- bare Mo(110), surface Mo atom (bonded to H and 10 Mo, and to C of the adsorbate; level with the adsorbate-free surface's top heavy atom; one of 2 alike) beside reacted SiMe3F (split into C2H6FSi (on Mo) and CH3 (on Mo)), coverage 0.89 per nm²: PBEsol ΔSCF on r2SCAN+rVV10 geometries (remark: its lab check passed, but had no case like this; other products may be lower) EB(Mo 3d5/2) (EF = 0, calibrated to one experimental line) 227.73 eV, Mo 3d5/2 binding energy shift relative to the substrate peak -0.16 eV